Computed values

the P21/c monoclinic phase of HfO2 with B dopants at 12.5% of cation sites and charge-neutralizing O vacancies at 3.12% of sites (0 GPa, Hf28B4O62 quasirandom supercell, single configuration) was studied in r2SCAN+rVV10, where its mean Bader charge of B equals 2.43 e, its mean Bader charge of Hf equals 2.72 e and its mean Bader charge of O equals -1.38 e. non-crystalline ZrB2 (equal spin-up and spin-down densities imposed) was studied in r2SCAN (remark: a learned potential made the glass), where its mean Bader charge of B equals -0.79 e and its mean Bader charge of Zr equals 1.57 e.